{"compound": "CrB-type GaNd", "method": "r²SCAN", "mean interband ε2 from 800 to 2500 nm": 24}
{"compound": "Hf4BCS2", "space_group": "P2/m", "method": "r²SCAN", "mean interband ε2 from 800 to 2500 nm": 22}
{"compound": "InAgCa2", "space_group": "P4/mmm", "method": "r²SCAN", "mean interband ε2 from 800 to 2500 nm": 16}
{"compound": "MnCr3", "space_group": "P4/mmm", "method": "r²SCAN", "mean interband ε2 from 800 to 2500 nm": 20}
{"compound": "IrRhFe", "space_group": "P3m1", "method": "r²SCAN", "mean interband ε2 from 800 to 2500 nm": 74}
{"compound": "Ru8YLa3P8", "space_group": "P4/mmm", "method": "r²SCAN", "mean interband ε2 from 800 to 2500 nm": 17}
{"compound": "Pt2Zr2Ca", "space_group": "I4/mmm", "method": "r²SCAN", "mean interband ε2 from 800 to 2500 nm": 28}
{"compound": "Hf4GeSiC2", "space_group": "P-6m2", "method": "r²SCAN", "mean interband ε2 from 800 to 2500 nm": 22}